Calculated properties

HgBiAs(011̄1) surface (P3m1) / r2SCAN+rVV10 / surface formation energy: 0.5 J m-2
FeSi2 (Cmce) / DFT-r2SCAN / calculated density: 5.08 g/cm^3 / formation energy with respect to competing phases: -98 meV per atom / cohesive energy per atom: 4.95 eV/atom [expt.: density 4.93 g/cm³ (β, 300 K)]
Sr2PtH6 (Cmce) / DFT-r2SCAN / K_0: 47 GPa
Ru2VIn (P4/mmm) / DFT-r2SCAN / net magnetic moment μ: 0.0 Bohr magnetons per atom
MgV₄O₈ (Imm2) / r2SCAN+U / net magnetic moment μ: 0.0 Bohr magnetons per atom
CePd2Al2 (P4/nmm), (103) surface / DFT-r2SCAN / surface formation energy: 1.3 J m-2
CdBeS₂ (Pna2₁) / r2SCAN+rVV10 / K_0: 79 GPa
Mn₅B₆ (Cmmm), u: 7.0, double counting: fixed, bands: pbesol, kelvin: 600 / PBEsol+DMFT at 600 K with U = 7 eV and a fixed double counting / magnetic-ion PDOS normalized to the total DOS at the poorer DMFT gap edge (0 when the gap is absent or determined by a wide band): 0.00 %